HSE06 on r²SCAN geometries run on a-InGaZnO4 at a low density of 5.53 g/cm³, O atom (neighbours Zn at 2.09 Å (which has 4 O), In at 2.28 Å (6 O), In at 2.30 Å (6 O), In at 2.40 Å (5 O), In at 2.46 Å (5 O); H at 2.10 Å; 2.1 Å from the defect) with the most spin in its sphere at interstitial H (charge 0; as H on metal; nearest metals Zn at 1.8 Å, In at 2.2 Å, In at 3.0 Å, Zn at 3.1 Å and Zn at 3.3 Å) (remark: a learned potential made the glass; the structure isn't a minimum in HSE06; this form is never the stable one in HSE06) finished: isotropic hyperfine interaction constant of the ¹⁷O nucleus = -70.0 MHz, smallest-magnitude principal value of the ¹⁷O hyperfine tensor = -19.0 MHz, ¹⁷O hyperfine principal value (intermediate in magnitude) = -19.0 MHz, ¹⁷O hyperfine tensor eigenvalue of greatest magnitude = -172 MHz